Within DFT (PBEsol), V₃Hf₂Ta₃C₈ (vanadium hafnium tantalum carbide) (P2/m, no. 10) is found to have a lowest Γ-point phonon frequency excluding acoustic modes (imaginary reported as negative) of 98.86 cm^-1.

Within PET-OMat-S+D3(BJ) (machine-learned potential), C₁₃H₁₂N₂O₂ (P1̄, no. 2) (1 GPa) is found to have a lowest Γ-point phonon frequency excluding acoustic modes (imaginary reported as negative) of 52.81 cm^-1.

Br2 Hg1 Pb2 S2 (C2/m, no. 12) was studied in HSE06 hybrid DFT, where its calculated minimum direct band gap equals 3.022 eV.

Sr₆In₂O (strontium indium oxide) (Fm3̄m, no. 225) was studied in WC, where its formation enthalpy equals -0.8 eV per atom.

CaHfPb₂O₆ (calcium hafnium lead oxide) (F4̄3m, no. 216) was studied in HSE06 hybrid DFT, where its calculated minimum direct band gap equals 4.276 eV and its median photon energy hν for optical transitions equals 8.298 eV.

the Ta-Pt compound Ta₃Pt₅ (Cmmm, no. 65) was studied in DFT (PBEsol), where its 589 nm reflectivity equals 58.83 %.

the Au-Ni-Sn compound AuNiSn₄ (I4̄m2, no. 119) was studied in SevenNet-l3i5 (machine-learned potential) (remark: without LO-TO splitting), where its highest Γ-point phonon frequency equals 198 cm^-1.

Ti3Se (Cmcm) was studied in HISS, where its calculated bandgap energy equals 0.0 eV.

Within r2SCAN meta-GGA, In2 Mo1 O8 Sb1 (Cmmm, no. 65) is found to have a formation enthalpy of -1.9 eV per atom.

Within DFT (PBEsol), K₂MgCoH₆ (potassium magnesium cobalt hydride) (P3̄m1, no. 164) is found to have a bulk elastic modulus of 22 GPa.

Within HSE06 hybrid DFT, the Sr-Co-Cu-Zn compound SrCoCuZn (R3m, no. 160) is found to have a net spin moment of 0.5 μB per atom.

Within DFT (PBEsol), hafnium germanate (Cmmm, no. 65) (under biaxial strain of -3.6% in the (100) plane) (remark: doubtful: two programs disagree under PBEsol) is found to have a real part of the complex refractive index at 193 nm of 2.674.